[r2SCAN with HSE06 band edges] film of Cr₃Ge on AlSb (001) (remark: this method failed its lab check): barrier height Φ_Bn = 1.36 eV, barrier height Φ_Bp = 0.21 eV
[r2SCAN with HSE06 band edges] film of LaZn₅ on AlGaN₂ (101̄0) (remark: this method failed its lab check): barrier height Φ_Bn = 1.80 eV, barrier height Φ_Bp = 2.39 eV
[r2SCAN+rVV10 with HSE06 band edges] Ta₂GaC (0001) [P6₃/mmc]/CdS (111)A [F4̄3m] interface (remark: this method failed a lab check: a barrier's change between two metals on one substrate): barrier height Φ_Bn = 0.16 eV, barrier height Φ_Bp = 1.95 eV
[r2SCAN with HSE06 band edges] film of VB₂ on InGaP₂ (001) (remark: this method failed its lab check): barrier height Φ_Bn = 0.76 eV, barrier height Φ_Bp = 0.98 eV